{"formula": "SrCaAuP", "sg": "F4̄3m, #216", "xc": "DFT (PBEsol)", "C44 [GPa]": 20.49, "Poisson's ratio from the Hill-averaged bulk and shear moduli": 0.278, "longitudinal wave velocity of the polycrystalline aggregate [km s⁻¹]": 3.887, "shear sound speed (polycrystalline) [km s⁻¹]": 2.155, "Debye temperature from elastic wave velocities [K]": 248.7}
{"formula": "AlRh₂NiC", "sg": "P4/mmm, #123", "xc": "MACE-MPA-0 (machine-learned potential)", "C44 [GPa]": 53.30, "Poisson's ratio from the Hill-averaged bulk and shear moduli": 0.341, "longitudinal wave velocity of the polycrystalline aggregate [km s⁻¹]": 6.117, "shear sound speed (polycrystalline) [km s⁻¹]": 3.002, "Debye temperature from elastic wave velocities [K]": 437.0}
{"formula": "CuTl₃As₂Se₂", "sg": "P4̄m2, #115", "xc": "PET-OMat-S (machine-learned potential)", "C44 [GPa]": 26.22, "Poisson's ratio from the Hill-averaged bulk and shear moduli": 0.310, "longitudinal wave velocity of the polycrystalline aggregate [km s⁻¹]": 3.124, "shear sound speed (polycrystalline) [km s⁻¹]": 1.640, "Debye temperature from elastic wave velocities [K]": 177.1}
{"formula": "Ga2Al2AsBi3", "sg": "P3m1", "xc": "DFT (PBEsol)", "C44 [GPa]": 19.10, "Poisson's ratio from the Hill-averaged bulk and shear moduli": 0.288, "longitudinal wave velocity of the polycrystalline aggregate [km s⁻¹]": 3.487, "shear sound speed (polycrystalline) [km s⁻¹]": 1.901, "Debye temperature from elastic wave velocities [K]": 204.3}